Crystal; System; Method; Remark; Result
bare TiO2 rutile (110) surface; "surface Ti atom (bonded to 5 O, and to S of the adsorbate; 1.0 Å below the adsorbate-free surface's top heavy atom) beside the adsorbed product of the step H2S → SH* + H* (H2S dissociates at a bond to H), coverage 0.87 × 10¹⁴ cm⁻²"; HSE06 ΔSCF on r²SCAN+rVV10 geometries; "its lab check passed, but had no case like this; the product may have lower forms; less sure for a transition metal in a compound"; XPS chemical shift of Ti 2p3/2 from the substrate component -0.22 eV
clean TiN(100); "surface Ti atom (bonded to 5 N, and to F of the adsorbate; 0.2 Å above the adsorbate-free surface's top heavy atom) beside the adsorbed product of the step WF6 → WF5* + F*, coverage 0.86 × 10¹⁴ cm⁻²"; r²SCAN ΔSCF on r²SCAN+rVV10 geometries; "its lab check passed, but had no case like this; the program warned about the relaxation's electronic state; the product may have lower forms"; "XPS chemical shift of Ti 2p3/2 from the substrate component 0.47 eV; Ti 2p3/2 CLS in the initial-state approximation, relative to the substrate peak 0.82 eV; final-state component of the Ti 2p3/2 CLS (referenced to the substrate line) -0.35 eV"
bare, unpassivated (001) surface of the C54 polymorph of TiSi2; "surface Ti atom (bonded to 5 Si, and to Br of the adsorbate; 0.1 Å above the adsorbate-free surface's top heavy atom) beside adsorbed atomic Br, coverage 0.64 × 10¹⁴ cm⁻²"; PBEsol ΔSCF on r²SCAN+rVV10 geometries; "its lab check passed, but had no case like this; the thin slab distorts; the surface is metastable, as it has a lower form; includes a rearrangement of the slab; a bond of the surface opens"; XPS chemical shift of Ti 2p3/2 from the substrate component 0.76 eV
silylated SiO2 (α-cristobalite, (101) face) with 2.4 –OSi(CH₃)₃ and 2.4 residual OH per nm²; Ti atom (bonded to 4 F, and to O of the surface) of intact adsorbed TiF4, coverage 0.61 × 10¹⁴ cm⁻²; HSE06 ΔSCF on r²SCAN+rVV10 geometries; "not checked against measurements; one of several forms of this termination; less sure, as electrons probably drifted into a level that the hole pulls down; less sure for a transition metal in a compound"; XPS chemical shift of Ti 2p3/2 vs. Ti bonded to 4 F in TiF4(g) -2.44 eV